DFT results

SbInTe2 [R-3m]
functional: PBEsol
bulk elastic modulus: 41 GPa

CdHg₂S₃ [Cc]
functional: PET-OMat-S (machine-learned potential)
bulk elastic modulus: 50 GPa

Sc4SnO8 [C2/m]
functional: SevenNet-l3i5 (machine-learned potential)
bulk elastic modulus: 107 GPa

F₂SeSr₂ [I4/mmm]
functional: PET-MAD-S 1.6 (machine-learned potential)
bulk elastic modulus: 54 GPa

CaN₄RuSr₃ [P1]
functional: SevenNet-0 (machine-learned potential)
remark: doubtful: it relaxed to a cell whose proportions differ from the given one's by over 8%
bulk elastic modulus: 43 GPa

FeCd2Ag [P4/mmm]
functional: MACE-MPA-0 (machine-learned potential)
bulk elastic modulus: 82 GPa

AlCdY₄Zn₂ [R-3m]
functional: PET-OMAD-S (machine-learned potential)
bulk elastic modulus: 59 GPa

MoPdTi₂ [P4/mmm]
functional: PBEsol
bulk elastic modulus: 180 GPa